Calculated properties

1. Si DB backed by three C atoms near the 4H-SiC(11-20)/SiO$_2$ interface, 0.8 Å into the 4H-SiC from interface 1, total charge 0, reaction: Si-H + H2O → Si-OH + H2: HSE06 + transition-state theory with a kT/h prefactor (remark: one path at one site in one model; more than one step, with one saddle converged; the products have a lower arrangement; not checked against measurements) log10(k$_{rev}$/s⁻¹) with zero-point energy correction at 125 °C 8.9, log10(k$_{rev}$/s⁻¹) with zero-point energy correction at 400 °C 10.8
2. a Ge dangling bond (backed by three Ge) near the interface of GeO2 on Ge(111), 1.0 Å into the Ge from interface 1, total charge 0, reaction: Ge• + H2 → Ge-H + H: r2SCAN + transition-state theory with a kT/h prefactor (remark: one path at one site in one model; the released atom ends up bonded, not free; may include a change elsewhere in the stack; not checked against measurements) log10(k$_{rev}$/s⁻¹) with zero-point energy correction at 125 °C 3.3, log10(k$_{rev}$/s⁻¹) with zero-point energy correction at 400 °C 7.5
3. SiO$_2$ on fully strained Si$_{0.5}$Ge$_{0.5}$(001) (a$_∥$ = a_Si), Si dangling bond (backed by two Si and one Ge, a centre of the Pb family) near the interface, 0.9 Å into the Si0.5Ge0.5 from interface 1, total charge 0, reaction: Si• + H2O → Si-OH + H: RPBE + transition-state theory with a kT/h prefactor (remark: one path at one site in one model; the bonds that change differ from those named; the released atom ends up bonded, not free; may include a change elsewhere in the stack; not checked against measurements) log10(k$_{rev}$/s⁻¹) with zero-point energy correction at 125 °C 0.9, log10(k$_{rev}$/s⁻¹) with zero-point energy correction at 400 °C 6.0
4. In dangling bond (back-bonded to two As and one O) near the HfO$_2$/In-terminated InAs(001) interface, 0.3 Å into the InAs from interface 1, the upper cation-terminated (001) face of InAs against HfO2, total charge 0, reaction: among the atoms of In• + HF, a step that breaks As-In and F-H and forms As-H: HISS + transition-state theory with a kT/h prefactor (remark: one path at one site in one model; a more direct path may be much lower; not checked against measurements) log10(k$_{rev}$/s⁻¹) with zero-point energy correction at 125 °C 2.0, log10(k$_{rev}$/s⁻¹) with zero-point energy correction at 400 °C 6.7